{"formula": "CoCu2Ag2", "sg": "P3m1", "case": "at 16 GPa", "xc": "r2SCAN+rVV10", "volume per atom [A^3/atom]": 13.6}
{"formula": "MgLaNS", "sg": "P4/mmm", "xc": "LAK", "electron effective mass m* [m₀]": 0.32}
{"formula": "Ni2Co3Pd", "sg": "P-6m2", "case": "-1% biaxial strain in the (11-20) plane", "xc": "HSE", "remark": "doubtful: the run may have ended in a false, metastable or unconverged electronic or spin state", "net magnetization [Bohr magnetons per atom]": 1.43}
{"formula": "triclinic ZnAl2SeTe3", "sg": "P1", "case": "uniaxial strain ∥ [001]: -2.25%, transverse dimensions constant", "xc": "vdW-DF-C09", "strain energy per atom [meV/atom]": 3.443, "uniaxial normal stress (compression negative) [GPa]": -1.753}
{"formula": "hcp In", "sg": "P6_3/mmc", "xc": "vdW-DF-cx", "ρλ perpendicular to the c-axis [10⁻¹⁶ Ω m²]": 8.438, "bulk resistivity × MFP, c direction [10⁻¹⁶ Ω m²]": 6.805}
{"formula": "cubic W6IrAl", "sg": "Pm-3", "xc": "AM05", "density of states within about 0.2 eV of the Fermi energy [states/eV per atom]": 0.834}
{"formula": "TlAlS2", "sg": "I-4m2", "case": "on the lattice of KAlS2", "xc": "rSCAN", "theoretical Eg (direct) [eV]": 2.629}
{"formula": "trigonal In3GaAl2N6", "sg": "P3m1", "case": "(0001) biaxial strain, ε = +2.4%", "xc": "rev-vdW-DF2", "theoretical Eg (direct) [eV]": 0.430}
{"formula": "OsCuAl", "sg": "P4/nmm", "xc": "HSE", "formation energy per atom [eV atom⁻¹]": -0.24}
{"formula": "rhombohedral Na2Li2CaP2", "sg": "R-3m", "case": "uniaxial strain ∥ [1-100]: -2.4%, transverse dimensions constant", "xc": "RS-DDH", "theoretical Eg (direct) [eV]": 2.172}
{"formula": "tetragonal HgAg2SiS4", "sg": "I-42m", "xc": "vdW-DF-C09", "hole effective mass mh* harmonically averaged over directions [m₀]": 1.120}
{"formula": "monoclinic TiCrN2", "sg": "C2/m", "xc": "HSE", "remark": "doubtful", "net magnetization [Bohr magnetons per atom]": 0.50}
{"formula": "tetragonal Cu2GaBSe4", "sg": "I-4", "xc": "r²SCAN", "remark": "without LO-TO splitting", "maximum zone-center phonon frequency (no LO-TO splitting) [cm-1]": 531}
{"formula": "rhombohedral Hf3S2SeTe3", "sg": "R3", "case": "(0001) biaxial strain, ε = -3%", "xc": "r2SCAN+D3(BJ)", "lowest ω_opt(Γ) (< 0 if imaginary) [cm-1]": 67.29}
{"formula": "trigonal In2Ga2STe3", "sg": "P3m1", "xc": "rVV10", "lowest ω_opt(Γ) (< 0 if imaginary) [cm-1]": 16.96}
{"formula": "trigonal GaBP2", "sg": "P3m1", "xc": "MS-PBEl", "formation energy per atom [eV atom⁻¹]": -0.17}
{"formula": "rhombohedral Sc3S2", "sg": "R-3m", "case": "uniaxial strain ∥ [0001]: +2.4%, transverse dimensions constant", "xc": "r²SCAN", "ρ(300 K) [μΩ-cm]": 92.5}
{"formula": "CuRh3", "sg": "P4/mmm", "xc": "DFT-LDA", "volume per atom [A^3/atom]": 12.8}
{"formula": "orthorhombic WVC2", "sg": "Pmm2", "xc": "GGA-PBEsol", "formation energy per atom [eV atom⁻¹]": -0.17}
{"formula": "monoclinic InB3As4", "sg": "Cm", "xc": "HISS", "theoretical bandgap energy [eV]": 0.61}
{"formula": "rhombohedral Zn7S4Te3", "sg": "R3m", "xc": "GGA-PBEsol", "Voigt–Reuss–Hill shear modulus [GPa]": 28.45, "modulus of elasticity (Hill average) [GPa]": 74.05, "elastic stiffness c11 [GPa]": 105.7, "elastic stiffness c12 [GPa]": 41.11, "elastic stiffness c13 [GPa]": 36.87}
{"formula": "cubic LiPdP", "sg": "F-43m", "xc": "MACE-MPA-0 (machine-learned potential)", "vL (polycrystal) [km/s]": 4.750, "transverse elastic wave velocity in the polycrystal [km/s]": 2.229, "Debye temperature ΘD from the average sound velocity [K]": 299.9}
{"formula": "hexagonal ErSi2", "xc": "PBEsol+U", "remark": "not the ground state; doubtful: the run may have ended in a false, metastable or unconverged electronic or spin state", "density of states within about 0.2 eV of the Fermi energy [states/eV per atom]": 0.644, "avg. Fermi velocity vF [10⁵ m/s]": 2.910, "degree of spin polarisation around EF [%]": -38.07, "largest local magnetic moment (spin contribution) [μ_B]": 2.187}
{"formula": "tetragonal ordered Si2.5Ge0.5C2", "sg": "I-4", "xc": "GGA-PBEsol", "Voigt–Reuss–Hill shear modulus [GPa]": 140.7, "modulus of elasticity (Hill average) [GPa]": 333.6, "elastic stiffness c11 [GPa]": 332.1, "elastic stiffness c12 [GPa]": 82.64, "elastic stiffness c13 [GPa]": 110.7}
{"formula": "tetragonal Au4Ga3", "sg": "I4/mmm", "case": "lattice fixed to that of Au4Al3", "xc": "GGA-PBEsol", "remark": "without LO-TO splitting", "maximum zone-center phonon frequency (no LO-TO splitting) [cm-1]": 215}
{"formula": "cubic W6IrNi", "sg": "Pm-3", "xc": "MACE-MPA-0 (machine-learned potential)", "lowest ω_opt(Γ) (< 0 if imaginary) [cm-1]": 29.58}
{"formula": "orthorhombic Ga2Al3P4As", "sg": "Imm2", "case": "(010) biaxial strain, ε = -2.4%", "xc": "SevenNet-0 (machine-learned potential)", "volume per atom [A^3/atom]": 20.8}
{"formula": "orthorhombic Ti3Rh2NiGaAl2", "sg": "Amm2", "xc": "mBEEF", "density of states within about 0.2 eV of the Fermi energy [states/eV per atom]": 0.330}
{"formula": "AgAl5", "sg": "Pmmm", "xc": "mBEEF", "volume per atom [A^3/atom]": 16.1}
{"formula": "K3BrI2", "sg": "P-3m1", "xc": "HSE", "a-axis lattice constant [angstrom]": 4.935, "lattice constant c [angstrom]": 12.13, "density ρ [g/cm³]": 2.929, "mean nearest-neighbour (NN) spacing [angstrom]": 3.469}
{"formula": "tetragonal Sr2AlO3H", "sg": "I4mm", "case": "under 3 GPa pressure", "xc": "HSE12s", "theoretical bandgap energy [eV]": 5.53}
{"formula": "monoclinic V3Zn6Al2Ga", "sg": "C2/m", "xc": "r2SCAN+SOC", "theoretical bandgap energy [eV]": 0.00}